First-principles data

r²SCAN-L run on CaMg5Se6 (C2/m), +0.8% biaxial strain in the (100) plane finished: hole eff. mass (directional harmonic avg.) = 0.464 mₑ, strain-induced change in total energy = 1.020 meV per atom, average in-plane normal stress (+ tensile, − compressive) = 1.034 GPa
PBEsol run on Cd2Zn2SeTe3 (Fmm2) finished: hole eff. mass (directional harmonic avg.) = 0.155 mₑ
vdW-DF-C09 run on BaLaBS4 (C2/m) finished: hole eff. mass (directional harmonic avg.) = 0.869 mₑ
PBEsol+D3(BJ) run on trigonal NaAlS₂ (P-3m1) finished: hole eff. mass (directional harmonic avg.) = 0.800 mₑ, modulus of rigidity (Hill average) = 45.78 GPa, Hill-averaged Young's modulus = 112.1 GPa, elastic modulus C11 = 151.0 GPa, elastic modulus C12 = 43.40 GPa
LDA run on NaMgSbI6 (P312) finished: hole eff. mass (directional harmonic avg.) = 1.174 mₑ
HLE17 run on orthorhombic SrSn₂Se₃ (Immm) finished: hole eff. mass (directional harmonic avg.) = 0.239 mₑ
HSE06 run on tetragonal SrVAlS₄ (P4/nbm) finished: hole eff. mass (directional harmonic avg.) = 1.489 mₑ, maximum spin magnetic moment on a single atom = 1.817 Bohr magnetons
PBEsol run on orthorhombic Lu₂S₂Te (Immm) finished: hole eff. mass (directional harmonic avg.) = 0.292 mₑ
optB88-vdW run on triclinic C₁₁H₂₀N₂O₃ (P1), under an applied pressure of 2 GPa (remark: doubtful) finished: hole eff. mass (directional harmonic avg.) = 4.493 mₑ
PBEsol run on Ba4Bi2S (I4/mmm), at 3 GPa finished: hole eff. mass (directional harmonic avg.) = 0.416 mₑ
LDA run on rhombohedral MgZn₄S₃Se₂ (R3m) finished: hole eff. mass (directional harmonic avg.) = 0.362 mₑ
PBEsol run on Cs2KInH4 (Cm) finished: hole eff. mass (directional harmonic avg.) = 0.408 mₑ
r2SCAN run on Ba2Ca2Sb2Se (I4/mmm) finished: hole eff. mass (directional harmonic avg.) = 0.488 mₑ
PBEsol run on cubic Pb₂HfTiO₆ (Fm-3m) finished: hole eff. mass (directional harmonic avg.) = 0.437 mₑ, modulus of rigidity (Hill average) = 76.03 GPa, Hill-averaged Young's modulus = 200.7 GPa, elastic modulus C11 = 333.1 GPa, elastic modulus C12 = 112.0 GPa
HSE06+D3 run on triclinic C₁₆H₁₆N₂S₄ (P-1), under an applied pressure of 2 GPa (remark: doubtful) finished: hole eff. mass (directional harmonic avg.) = 3.793 mₑ
r2SCAN run on monoclinic CsKNH₅ (Cm) (remark: doubtful) finished: hole eff. mass (directional harmonic avg.) = 7.259 mₑ
PBEsol run on tetragonal ThCuNO (P4/nmm) (remark: doubtful: the gap is so narrow that the bands may be inverted) finished: hole eff. mass (directional harmonic avg.) = 0.436 mₑ
r²SCAN+D3(BJ) run on triclinic C₁₈H₄Cl₄As₄S₄ (P-1) (remark: doubtful) finished: hole eff. mass (directional harmonic avg.) = 2.479 mₑ
rVV10 run on triclinic C₇H₉NO₂S (P1), under an applied pressure of 2 GPa (remark: doubtful: the cell isn't fully relaxed) finished: hole eff. mass (directional harmonic avg.) = 2.484 mₑ
PBEsol run on monoclinic In₂GaAlO₆ (Cm), +1% biaxial (010) strain at constant perpendicular cell length (remark: doubtful) finished: hole eff. mass (directional harmonic avg.) = 3.449 mₑ
TM run on huanzalaite (magnesium wolframate), -1.5% uniaxial strain parallel to [010] (remark: doubtful) finished: hole eff. mass (directional harmonic avg.) = 3.611 mₑ
r2SCAN run on triclinic Sn₆H₁₆O₄P₂ (P-1) finished: hole eff. mass (directional harmonic avg.) = 1.365 mₑ
PBEsol run on orthorhombic CaGa₂Se₂Te₂ (Cccm), +3.6% (001) biaxial strain finished: hole eff. mass (directional harmonic avg.) = 0.560 mₑ, strain-induced change in total energy = 16.92 meV per atom, average in-plane normal stress (+ tensile, − compressive) = 2.577 GPa
optPBE-vdW run on orthorhombic Ca₂PN₃ (Cmce) (remark: doubtful) finished: hole eff. mass (directional harmonic avg.) = 0.757 mₑ
PBEsol run on monoclinic Ba₂As₂O₇ (barium pyroarsenate) (C2/m) (remark: doubtful) finished: hole eff. mass (directional harmonic avg.) = 3.093 mₑ
SOGGA run on monoclinic MgGaAlS₃Se (Cm) (remark: doubtful) finished: hole eff. mass (directional harmonic avg.) = 1.247 mₑ
LDA run on NiAs-type baria (remark: doubtful) finished: hole eff. mass (directional harmonic avg.) = 1.069 mₑ
r2SCAN run on cubic Tl₂LiAlH₆ (Fm-3m) finished: hole eff. mass (directional harmonic avg.) = 0.434 mₑ, median photon energy hν for optical transitions = 5.255 eV
vdW-DF3-opt1 run on vacancy-ordered double perovskite cesium hexachloroplatinate(IV), [110] axis strained by +1.6%, remaining dimensions unchanged (remark: doubtful) finished: hole eff. mass (directional harmonic avg.) = 3.140 mₑ
PBEsol run on vacancy-ordered double perovskite Rb2SeBr6 (Fm-3m), -2.4% uniaxial strain along [111] (remark: doubtful) finished: hole eff. mass (directional harmonic avg.) = 1.039 mₑ
LDA run on monoclinic Ag₂MgZrSeS₃ (Pm) (remark: doubtful) finished: hole eff. mass (directional harmonic avg.) = 0.443 mₑ
rVV10 run on C10H4N2S2 (P-1), at 2 GPa finished: hole eff. mass (directional harmonic avg.) = 1.466 mₑ